First-principles data

| Formula | Symmetry | Case | Theory | Result |
|---|---|---|---|---|
| Ar2K3F3 | Immm, No. 71 | - | r2SCAN+rVV10 | density ρ 2.26 g cm⁻³; atomization energy per atom 2.88 eV per atom |
| FeThP2 | Cccm, No. 66 | NSP calculation | r2SCAN | volume 17.8 Å³/atom |
| NbAg3S4 | I-42m, No. 121 | - | vdW-DF-cx | formation energy -0.41 eV per atom |
| BeO | Fm-3m | - | r2SCAN | magnetic moment 0.00 μB/atom |
| IrCa2H5 | P4/nmm, No. 129 | - | PBE | volume 11.9 Å³/atom |
| ordered Ba0.5Sr0.5Ir2Ge2 | P4/mmm, No. 123 | NSP calculation | r2SCAN | density ρ 10.58 g cm⁻³; atomization energy per atom 5.49 eV per atom; electronic DOS g(EF) 0.23 per eV per atom |
| CoBeF4 | I-4, No. 82 | double counting: following, kelvin: 600 | PBEsol+DMFT at 600 K, paramagnetic | DMFT band gap in the paramagnetic phase 7.1 eV; DMFT long-time local moment along one axis in the paramagnetic state, maximum over sites 2.9 μB; highest DMFT-calculated instantaneous local moment along the quantization axis 2.95 μB |
| Al5Co2Ti | I4/mmm, No. 139 | - | r2SCAN | bulk elastic modulus 140 GPa |